- B20 FeGe (space group P213), (201) surface: r2SCAN meta-GGA surface energy 1.15 J/m²
- trigonal Al3O2Sc9(10-11) slab (space group No. 164): r²SCAN+rVV10 surface energy 1.48 J/m²
- monoclinic Nb5S2Se2(20-1) slab (space group No. 12): r2SCAN meta-GGA surface energy 0.80 J/m²
- monoclinic CaTe4Tm2(111) slab (space group No. 10): r2SCAN meta-GGA surface energy 0.36 J/m²
- cubic GaIn3Sb4(210) slab (space group No. 215): r²SCAN+rVV10 surface energy 0.70 J/m²
- YMgCo2Ni2 (space group Imm2), (121) surface: r2SCAN meta-GGA surface energy 1.74 J/m²
- Mn3FeGa4 (space group P4/mmm), (104) surface: r2SCAN meta-GGA surface energy 1.12 J/m²
- tetragonal CaPd4Si2(201) slab (space group No. 136): r2SCAN meta-GGA surface energy 1.35 J/m²
- monoclinic MgSe3Zn2(101) slab (space group No. 9): r²SCAN+rVV10 surface energy 0.58 J/m²
- orthorhombic CaVO3 (space group Pnma), (100) surface: r²SCAN+U+rVV10 surface energy 1.31 J/m²
- BiInS3 (space group P21/m), (101) surface: r²SCAN+rVV10 surface energy 0.39 J/m²
- monoclinic Fe3Si2Zr(201) slab (space group No. 12): r2SCAN meta-GGA surface energy 2.01 J/m²